When α-Ta is calculated with spline MEAM (force field), the relative energy vs. the Cccm polymorph is -170.6 meV atom⁻¹.